gaseous Rh(Me-amd)3, Me-amd: N,N'-dimethylacetamidinato / PBE0-D3(BJ) / shortest Rh-N bond in the coordination sphere of the central atom: 2.046 Å / longest rhodium-nitrogen distance from centre to ligand: 2.053 Å / IAO atomic charge at the Rh centre: 0.99 e / q(Rh) of the central atom from Bader analysis: 1.21 e